Simulation summary

* reaction CoH(PF3)4(g) + 2 SiHCl3(g) → CoSi(s) + SiCl4(g) + 4 PF3(g) + 1/2 H2(g) + 2 HCl(g): optB88-vdW//rev-vdW-DF2 (remark: this method missed its lab check, putting depositions too far uphill) electronic reaction energy 2.62 eV, reaction free energy with each gas at 1 bar (200 °C) -0.81 eV, reaction free energy with each gas at 1 bar (300 °C) -1.46 eV, reaction free energy with each gas at 1 bar (400 °C) -2.10 eV